Computed values

I2 Pb2 S2 Sn1 [C2/m, No. 12]; SCAN+rVV10; ΔE_mix vs. C2/m Pb3S2I2 and C2/m Sn3S2I2 8.082 meV per atom